rev-vdW-DF2 gives one magnesium atom incorporated on the silicon sublattice of NiSi at 5.0 Å below the Ni/Si-terminated (010) face (unit cell with b < a < c) a vertical offset of Mg above the highest atoms of the clean substrate of -4.91 angstrom, a Mg displacement from the ideal lattice site of 0.15 angstrom, a distance from the magnesium atom to its nearest nickel neighbor of 2.43 angstrom, a distance from the magnesium atom to its nearest silicon neighbor of 2.73 angstrom, a QTAIM charge of Mg of 1.48 e and a largest shift in a host atom's position of 0.27 angstrom.